Calculated properties

compound; system; method; remark; result
amorphous SiO2 bearing 4.1 silicon-bound CH3 groups per square nanometer; "C atom (in a molecule with no bond to the surface; bonded to 3 H and O) of intact adsorbed Hf(MeCp)2Me(OMe), adsorbate coverage of 0.69 per nm²"; r2SCAN ΔSCF on r2SCAN+rVV10 geometries; "not checked against measurements; one small patch, and a learned potential made the glass"; "core-level C 1s binding-energy shift (relative to C bonded to 3 H and O in gaseous Hf(MeCp)2Me(OMe)) -1.27 eV; initial-state part of the C 1s shift (relative to C bonded to 3 H and O in gaseous Hf(MeCp)2Me(OMe)) -0.38 eV; final-state (screening) part of the C 1s shift (relative to C bonded to 3 H and O in gaseous Hf(MeCp)2Me(OMe)) -0.89 eV"
hydroxylated monoclinic HfO2(-111), with 2.3 terminal OH and 2.3 bridging OH per nm²; "C atom (in C6H14O2Ti; bonded to H, O and 2 C; C-O 1.45 Å, C-C 1.52 Å) of the adsorbed product of the step O-H* + O-Ti(OiPr)3* → (O)2Ti(OiPr)2* + iPrOH (earlier: Ti(OiPr)4 binds at O-H and loses OiPr as iPrOH), coverage 0.76 per nm²"; r2SCAN ΔSCF on r2SCAN+rVV10 geometries; "not checked against measurements; the product may have lower forms"; "core-level C 1s binding-energy shift (relative to C bonded to H, O and 2 C in gaseous Ti(OiPr)4) -0.90 eV; initial-state part of the C 1s shift (relative to C bonded to H, O and 2 C in gaseous Ti(OiPr)4) 0.12 eV; final-state (screening) part of the C 1s shift (relative to C bonded to H, O and 2 C in gaseous Ti(OiPr)4) -1.02 eV"